First-principles data

Q: What does RPBE give for Ta (space group Im-3m) (strained along the (100) plane normal, no lateral cell relaxation) (remark: past the first instability in r2SCAN)?
A: The σ_true at 21% tensile strain is 27.9 GPa, the σ_true at 24% tensile strain is 29.4 GPa, the σ_true at 27% tensile strain is 30.2 GPa and the σ_true at 30% tensile strain is 30.7 GPa.